DFT results

Ni2Nb2Y (I4/mmm)
functional: optB86b-vdW
density of states within about 0.2 eV of the Fermi level: 1.425 states/eV per atom

Ru2LaSiAs (I4mm), at 4 GPa
functional: PET-MAD-S 1.6 (machine-learned potential)
volume: 17.5 Å³ per atom

Zn2Ba2SiGe (P-6m2), on the lattice of Ba2Zn2SiSn
functional: r²SCAN
density of states within about 0.2 eV of the Fermi level: 0.179 states/eV per atom

NiMnCo2B2 (Fmm2)
functional: LDA
density of states within about 0.4 eV of the Fermi level: 0.934 states/eV per atom
spin polarisation near the Fermi level: -29.99 %
largest spin moment on one atom: 2.327 μB